PBEsol predicts that CaGa2SiN4 (I-42m, tetragonal) (at 3 GPa) has a static dielectric constant of 12.
PET-OMat-S (machine-learned potential) predicts that Ga2Al2P3As (P3m1, trigonal) has a volume of 22 Å³/atom.
PBEsol gives Ga2Al3N3As2 (Imm2, orthorhombic) a lowest optical phonon at the zone centre (negative if imaginary) of 85.04 cm⁻¹.
PBEsol gives Ga4NP2As (Cm, monoclinic) (+2.4% biaxial (001) strain at constant perpendicular cell length) an energy relative to the unstrained cell of 13.60 meV/atom and a mean in-plane stress, positive in tension of 4.743 GPa.
PBEsol+D3(BJ) gives Sn2Pb3Si3 (Cmm2, orthorhombic) ((001) biaxial strain, ε = +1%) a density of states within about 0.2 eV of the Fermi level of 0.165 states/eV per atom.
HISS predicts that NbTi2Mo3 (Amm2, orthorhombic) has a density of states within about 0.2 eV of the Fermi level of 0.876 states/eV per atom.
PBEsol predicts that Ga3Al3As2Sb4 (P3m1, trigonal) has a volume of 27 Å³/atom.
HSE06 gives W8Hg (I4/mmm) (+1.2% uniaxial strain along [001]) a theoretical band gap of 0.0 eV.
SevenNet-0 (machine-learned potential) predicts that ScRhPd2 (P4/mmm, tetragonal) has an elastic constant C44 of 54.87 GPa, a Poisson's ratio (Hill average) of 0.383, a longitudinal speed of sound in a polycrystal of 4.689 km/s, a transverse speed of sound in a polycrystal of 2.045 km/s and an elastic Debye temperature of 273.3 K.
PBEsol predicts that ScInSe2 (P63/mmc, hexagonal) ((0001) biaxial strain, ε = +2%) (remark: without LO-TO splitting) has a highest zone-center phonon frequency of 277 cm-1.
r2SCAN+D3(BJ)-ATM gives scheelite-type SrMoO4 (I41/a, tetragonal) a static dielectric constant of 9. When it is measured, the static permittivity is 9.49 (ceramic, microwave frequency).
HSE06 gives Zr6CO2 (P-31m, trigonal) (remark: doubtful: it includes the strain energy of another functional's geometry) a formation energy of -1.5 eV/atom.
evGW0@r2SCAN gives CuAgCdSiS2Te2 (C2, monoclinic) a theoretical smallest direct gap of 1.119 eV.
LDA gives Zr3In (P63/mmc) a lowest optical phonon at the zone centre (negative if imaginary) of 79.48 cm⁻¹.
r2SCAN gives LuZrTi4Co6 (I4/mmm, tetragonal) a volume of 15 Å³/atom.
optB86b-vdW predicts that Ti4TaCo3 (P4/mmm) (+1.6% uniaxial strain along [110]) has a theoretical band gap of 0.0 eV.
PET-OMat-S+D3(BJ) (machine-learned potential) gives Sc4In3N7 (R3m) (-4.5% uniaxial strain along [0001]) an energy relative to the unstrained cell of 23.94 meV/atom and a uniaxial stress, positive in tension of -14.22 GPa.
HSE12s predicts that CrMoSi3C5 (R3m, rhombohedral) has a density of states within about 0.2 eV of the Fermi level of 0.102 states/eV per atom, a spin polarisation near the Fermi level of 18.29 % and a largest spin moment on one atom of 2.299 μB.
PBEsol predicts that CuAl2-type Ta2Ni has a density of states within about 0.2 eV of the Fermi level of 0.988 states/eV per atom, a Drude plasma energy (mean over directions) of 3.959 eV, a Drude plasma energy (in the basal plane) of 3.726 eV, a Drude plasma energy (along c) of 4.388 eV, a resistivity times mean free path, ρλ (mean over directions) of 9.997 10⁻¹⁶ Ω m² and a resistivity times mean free path, ρλ (in the basal plane) of 11.13 10⁻¹⁶ Ω m².
PET-OMAD-S (machine-learned potential) predicts that Pd3Zn (Pm-3m, cubic) ((001) biaxial strain, ε = -0.75%) (remark: without LO-TO splitting) has a highest zone-center phonon frequency of 230 cm-1.
rev-vdW-DF2 predicts that MgScPt (Cmcm, orthorhombic) ((001) biaxial strain, ε = -3%) has a density of states within about 0.2 eV of the Fermi level of 0.618 states/eV per atom, an energy relative to the unstrained cell of 18.44 meV/atom and a mean in-plane stress, positive in tension of -5.466 GPa.
SevenNet-0 (machine-learned potential) predicts that SrCu2 (P6/mmm, hexagonal) has a volume of 22 Å³/atom.
PET-OMAD-S (machine-learned potential) gives Ga2S2Se (Imm2, orthorhombic) a lowest optical phonon at the zone centre (negative if imaginary) of 54.03 cm⁻¹.
HSE06 gives Mg2Zn5Se2Te5 (R3m, rhombohedral) a theoretical band gap of 1.5 eV.
LDA gives Hf6NiGe2 (P-62m, hexagonal) a theoretical band gap of 0.0 eV.
HISS predicts that Co4NiPtGa6 (I4/mmm, tetragonal) (at 10 GPa) has a density of states within about 0.4 eV of the Fermi level of 0.170 states/eV per atom.
r2SCAN gives BaAg2As2 (I4/mmm, tetragonal) (in the unit cell of BaAg2Si2) a density of states within about 0.2 eV of the Fermi level of 0.254 states/eV per atom.
PBEsol gives Ga2AlAsSb2 (P3m1) (on the lattice of Ga2AlPSb2) a theoretical band gap of 0.0 eV.
r2SCAN gives BaAgSb (P63/mmc, hexagonal) a formation energy of -0.9 eV/atom.
HSE06 gives ordered BeS0.5Se0.5 (P-4m2, tetragonal) ((100) biaxial strain, ε = +1%) a theoretical smallest direct gap of 3.646 eV.
HSE06 gives VPd2Ag (P4/mmm, tetragonal) (remark: without LO-TO splitting) a highest zone-center phonon frequency of 266 cm-1.
AM05 predicts that beta″-MgAl3 (in the unit cell of MgGa3) (remark: doubtful) has a mean Fermi velocity of 12.73 10⁵ m/s.